Within PBEsol ΔSCF on r2SCAN geometries, scandium substituting for aluminum in alpha-aluminum oxide (charge 0, atom: Al with 6 O at 1.86 to 1.97 Å, 3.7 Å from the defect) (remark: such values missed their lab check, which had only other elements) is found to have a ΔEB(Al 2p) relative to the perfect crystal of 0.03 eV.